Computed values

Ba5OS4 [I4, #79] was studied in hybrid DFT (HSE06), where its calculated direct band gap equals 3.34 eV.

Within hybrid DFT (HSE06), AlSr3N3 [P6_3/m, #176] is found to have a calculated direct band gap of 1.41 eV.